Simulation summary

When LiAg15Ga16Se24S8 [P1] is calculated with DFT-HSE06, the theoretical Eg^SOC is 1.64 eV, the density is 5.26 g/cc and the formation energy with respect to competing phases is 5 meV atom⁻¹. We ran r2SCANh on LuGa₂₄Al₇N₃₂ [P1, No. 1] and found that its theoretical Eg^SOC is 3.61 eV, its density is 5.75 g/cc and its formation energy with respect to competing phases is 25 meV atom⁻¹. We ran DFT-HSE06 on Ba₁₆Hf₃Ti₁₂GeO₄₈ [I4mm, No. 107] and found that its theoretical Eg^SOC is 3.64 eV, its density is 6.59 g/cc and its formation energy with respect to competing phases is 19 meV atom⁻¹. When Pb₈In₁₅AlO₄₀ [Cm, No. 8] is calculated with DFT-HSE06, the theoretical Eg^SOC is 1.67 eV.